First-principles data

According to MACE-MPA-0 (machine-learned potential), CoCu8 in I4/mmm, No. 139 has a B0 of 134 GPa. According to GGA-PBEsol, MgCd3Te2S2 in Fmm2 has a B0 of 48 GPa.